monoclinic K3WBr2Cl6 (C2/m, #12)
functional: r²SCAN+U+rVV10
m*_DOS (electrons): 9.7 mₑ
Nc at 300 K: 7.6e+20 per cm³
splitting between the lowest CB and the next like-spin CB: 0.00 eV
opposite-spin CB edge relative to the overall CB minimum: 0.56 eV
effective hole mass: 5.0 mₑ
hole DOS mass mdh: 4.2 mₑ

monoclinic TlCuTiSe3 (P2_1/m, #11)
functional: DFT-r2SCAN
m*_DOS (electrons): 2.7 mₑ
Nc at 300 K: 1.1e+20 per cm³
energy separation to the next conduction band: 0.01 eV
effective hole mass: 0.95 mₑ
hole DOS mass mdh: 2.3 mₑ
Nv at 300 K: 8.6e+19 per cm³

monoclinic Li3PmTb2Se6 (C2/m, #12)
functional: DFT-r2SCAN
m*_DOS (electrons): 1.1 mₑ
Nc at 300 K: 3.1e+19 per cm³
energy separation to the next conduction band: 0.54 eV
effective hole mass: 0.76 mₑ
hole DOS mass mdh: 1.9 mₑ
Nv at 300 K: 6.6e+19 per cm³

rhombohedral RbCeIn2Br6 (R3, #146)
functional: r²SCAN+U
m*_DOS (electrons): 36 mₑ
Nc at 300 K: 5.3e+21 per cm³
splitting between the lowest CB and the next like-spin CB: 0.00 eV
opposite-spin CB edge relative to the overall CB minimum: 0.85 eV
hole DOS mass mdh: 18 mₑ
Nv at 300 K: 2e+21 per cm³

triclinic RuP3 (P-1, #2)
functional: DFT-r2SCAN
m*_DOS (electrons): 1.4 mₑ
Nc at 300 K: 4.3e+19 per cm³
energy separation to the next conduction band: 0.36 eV
effective hole mass: 1.7 mₑ
hole DOS mass mdh: 2.2 mₑ
Nv at 300 K: 8.1e+19 per cm³

triclinic CsPbVI6 (P1, #1)
functional: r²SCAN+U+rVV10
m*_DOS (electrons): 6.9 mₑ
Nc at 300 K: 4.6e+20 per cm³
splitting between the lowest CB and the next like-spin CB: 0.91 eV
opposite-spin CB edge relative to the overall CB minimum: 1.32 eV
effective hole mass: 2.7 mₑ
hole DOS mass mdh: 3.1 mₑ

orthorhombic CeGd2TaO7 (Cmcm, #63)
functional: r²SCAN+U
m*_DOS (electrons): 4.6 mₑ
Nc at 300 K: 2.5e+20 per cm³
splitting between the lowest CB and the next like-spin CB: 0.00 eV
effective hole mass: 46 mₑ
hole DOS mass mdh: 22 mₑ
Nv at 300 K: 2.5e+21 per cm³

paraelectric lithium tantalate
functional: DFT-r2SCAN
m*_DOS (electrons): 2.7 mₑ
Nc at 300 K: 1.1e+20 per cm³
energy separation to the next conduction band: 0.00 eV
effective hole mass: 2.6 mₑ
hole DOS mass mdh: 8.0 mₑ
Nv at 300 K: 5.7e+20 per cm³

NpCm2O6 (P-3m1)
functional: DFT-r2SCAN
m*_DOS (electrons): 9.9 mₑ
Nc at 300 K: 7.8e+20 per cm³
splitting between the lowest CB and the next like-spin CB: 0.14 eV
effective hole mass: 8.4 mₑ
hole DOS mass mdh: 10 mₑ
Nv at 300 K: 8.2e+20 per cm³

Rb3AgPu2O9 (P-3m1)
functional: DFT-r2SCAN
m*_DOS (electrons): 6.3 mₑ
Nc at 300 K: 4e+20 per cm³
splitting between the lowest CB and the next like-spin CB: 0.00 eV
effective hole mass: 4.9 mₑ
hole DOS mass mdh: 9.6 mₑ
Nv at 300 K: 7.5e+20 per cm³

triclinic CsBe2TiF8 (P-1, #2)
functional: r²SCAN+U
m*_DOS (electrons): 23 mₑ
Nc at 300 K: 2.7e+21 per cm³
splitting between the lowest CB and the next like-spin CB: 0.02 eV
opposite-spin CB edge relative to the overall CB minimum: 0.67 eV
hole DOS mass mdh: 26 mₑ
Nv at 300 K: 3.3e+21 per cm³

triclinic Gd2ZnPo2O6(SO4)2 (P-1, #2)
functional: DFT-r2SCAN
m*_DOS (electrons): 22 mₑ
Nc at 300 K: 2.6e+21 per cm³
splitting between the lowest CB and the next like-spin CB: 0.00 eV
effective hole mass: 5.2 mₑ
hole DOS mass mdh: 8.9 mₑ
Nv at 300 K: 6.6e+20 per cm³

triclinic C14H13N3 (P-1, #2)
functional: r²SCAN+rVV10
m*_DOS (electrons): 5.9 mₑ
Nc at 300 K: 3.6e+20 per cm³
energy separation to the next conduction band: 0.16 eV
effective hole mass: 8.9 mₑ
hole DOS mass mdh: 8.6 mₑ
Nv at 300 K: 6.3e+20 per cm³

MgTeO4 (P21/c)
functional: DFT-r2SCAN
m*_DOS (electrons): 0.45 mₑ
Nc at 300 K: 7.5e+18 per cm³
energy separation to the next conduction band: 3.02 eV
effective hole mass: 2.0 mₑ
hole DOS mass mdh: 2.0 mₑ
Nv at 300 K: 6.9e+19 per cm³

β-MgMoO4 (C2/m)
functional: DFT-r2SCAN
m*_DOS (electrons): 4.3 mₑ
Nc at 300 K: 2.3e+20 per cm³
energy separation to the next conduction band: 0.04 eV
effective hole mass: 7.1 mₑ
hole DOS mass mdh: 8.0 mₑ
Nv at 300 K: 5.6e+20 per cm³

cubic cesium fluorosilicate (Fm-3m, #225)
functional: DFT-r2SCAN
m*_DOS (electrons): 0.53 mₑ
Nc at 300 K: 9.6e+18 per cm³
energy separation to the next conduction band: 1.25 eV
energy offset between the first and second valence bands: 0.00 eV

K2Sc2PuS6 (C2/m)
functional: r²SCAN+rVV10
m*_DOS (electrons): 8.8 mₑ
Nc at 300 K: 6.5e+20 per cm³
splitting between the lowest CB and the next like-spin CB: 0.14 eV
opposite-spin CB edge relative to the overall CB minimum: 1.02 eV
effective hole mass: 1.3 mₑ
hole DOS mass mdh: 1.2 mₑ

Ra2TeSe (R-3m)
functional: r²SCAN+rVV10
m*_DOS (electrons): 1.0 mₑ
Nc at 300 K: 2.6e+19 per cm³
energy separation to the next conduction band: 2.24 eV
effective hole mass: 0.95 mₑ
hole DOS mass mdh: 1.7 mₑ
Nv at 300 K: 5.7e+19 per cm³

RbBeMnS3 (Cmcm)
functional: DFT-r2SCAN
m*_DOS (electrons): 6.0 mₑ
Nc at 300 K: 3.7e+20 per cm³
splitting between the lowest CB and the next like-spin CB: 0.00 eV
effective hole mass: 1.3 mₑ
hole DOS mass mdh: 4.5 mₑ
Nv at 300 K: 2.4e+20 per cm³

CoTa3(PO4)6 (P1)
functional: r²SCAN+U
m*_DOS (electrons): 11 mₑ
Nc at 300 K: 9.4e+20 per cm³
splitting between the lowest CB and the next like-spin CB: 0.16 eV
opposite-spin CB edge relative to the overall CB minimum: 2.29 eV
effective hole mass: 17 mₑ
hole DOS mass mdh: 14 mₑ

Mo(SO4)2 (P-1)
functional: r²SCAN+U+rVV10
m*_DOS (electrons): 6.8 mₑ
Nc at 300 K: 4.5e+20 per cm³
splitting between the lowest CB and the next like-spin CB: 2.93 eV
opposite-spin CB edge relative to the overall CB minimum: 1.21 eV
effective hole mass: 2.4 mₑ
hole DOS mass mdh: 4.8 mₑ

cubic LuGaF6 (Fm-3m, #225)
functional: DFT-r2SCAN
m*_DOS (electrons): 0.56 mₑ
Nc at 300 K: 1.1e+19 per cm³
energy separation to the next conduction band: 2.50 eV
effective hole mass: 7.9 mₑ
hole DOS mass mdh: 32 mₑ
Nv at 300 K: 4.6e+21 per cm³

TlCr2RhO8 (P-3m1)
functional: DFT-r2SCAN
m*_DOS (electrons): 9.4 mₑ
Nc at 300 K: 7.2e+20 per cm³
energy separation to the next conduction band: 0.14 eV
effective hole mass: 1.9 mₑ
hole DOS mass mdh: 7.6 mₑ
Nv at 300 K: 5.2e+20 per cm³

NaTaVO5 (C2/c)
functional: r²SCAN+U
m*_DOS (electrons): 1.6 mₑ
Nc at 300 K: 4.9e+19 per cm³
splitting between the lowest CB and the next like-spin CB: 0.70 eV
effective hole mass: 17 mₑ
hole DOS mass mdh: 16 mₑ
Nv at 300 K: 1.6e+21 per cm³